With DFT-PBEsol, we obtain for CaS3 [No. 25] (at 0.5 GPa) (remark: doubtful: the k-mesh, or the interpolation on it, may be too coarse) a lattice constant a of 4.172 Å, a lattice constant b of 5.125 Å, a lattice constant c of 3.863 Å, a crystallographic density D_x of 2.740 g/cm³, an average nearest-neighbor distance of 2.464 Å and a shortest Ca nearest-neighbour distance of 2.794 Å. Calculations on SiO2 [Ima2] (+1.5% biaxial strain in the (001) plane) with DFT-PBEsol (remark: doubtful) yield a lattice constant a of 10.14 Å, a lattice constant b of 8.645 Å and a lattice constant c of 5.127 Å. Calculations on PbCsI2Br [No. 47] (input space group Pmmm, No. 47) with DFT-PBEsol yield a lattice constant a of 4.543 Å, a lattice constant b of 5.825 Å, a lattice constant c of 8.298 Å, a crystallographic density D_x of 5.096 g/cm³, an average nearest-neighbor distance of 3.280 Å and a shortest distance between lead and a neighbouring atom of 2.913 Å. Calculations on Ti3CN2 [No. 12] with DFT (r2SCAN) yield a lattice constant a of 9.534 Å, a lattice constant b of 4.261 Å, a lattice constant c of 6.030 Å, a crystallographic density D_x of 5.251 g/cm³, an average nearest-neighbor distance of 2.116 Å and a β (conventional cell) of 108.5 deg. With DFT-PBE, we obtain for AlAgCo2 [No. 187] a lattice constant a of 2.713 Å, a lattice constant c of 8.377 Å, a crystallographic density D_x of 7.856 g/cm³ and an average nearest-neighbor distance of 2.527 Å. Calculations on BaCaTi2O6 [P4/mmm] with DFT (r2SCAN) yield a lattice constant a of 3.931 Å, a lattice constant c of 7.848 Å, a crystallographic density D_x of 5.056 g/cm³ and an average nearest-neighbor distance of 2.107 Å. Calculations on Li8SeS3 [Pm-3m] with DFT-PBE yield a lattice constant a of 5.778 Å, a crystallographic density D_x of 1.986 g/cm³ and an average nearest-neighbor distance of 2.493 Å. Calculations on SrV2Al2O7 [P1] with PBE+U yield a lattice constant a of 5.226 Å, a lattice constant b of 5.413 Å and a lattice constant c of 7.441 Å.